Computed values

amorphous In-Ga oxide (In:Ga = 2:1), Ga atom (bonded to 6 O; 3.41 Å from the defect) at an O vacancy holding one H (charge -1; as H on metal; the missing O was bonded to 2 In and 1 Ga; nearest metals Ga at 1.5 Å, In at 2.0 Å, In at 2.6 Å, In at 3.2 Å and Ga at 3.2 Å) by r2SCAN (remark: not checked against measurements; a learned potential made the glass; it may ionize in a larger cell; metals trap two of the electrons, and in HSE06 such forms are almost never as stable as charge +1; without the cell's charged background, about 0.2 eV higher per unit of positive charge; with the core hole its sign may differ) -> initial-state Ga 1s binding-energy shift (relative to its element's mean in the defect-free film) 0.03 eV, initial-state Ga 1s binding-energy shift (relative to the same atom without the defect) -0.01 eV
amorphous Ga-Zn oxide (Ga:Zn = 5:1), Ga atom (bonded to 4 O; 3.58 Å from the defect) at an O vacancy holding one H (charge -1; as H on metal; the missing O was bonded to 3 Ga and 1 Zn; nearest metals Ga at 1.6 Å, Ga at 1.7 Å, Ga at 2.3 Å, Zn at 2.6 Å and Ga at 3.4 Å) by r2SCAN (remark: not checked against measurements; a learned potential made the glass; metals trap two of the electrons; without the cell's charged background, about 0.2 eV higher per unit of positive charge; with the core hole its sign may differ) -> initial-state Ga 1s binding-energy shift (relative to its element's mean in the defect-free film) 0.22 eV, initial-state Ga 1s binding-energy shift (relative to the same atom without the defect) 0.03 eV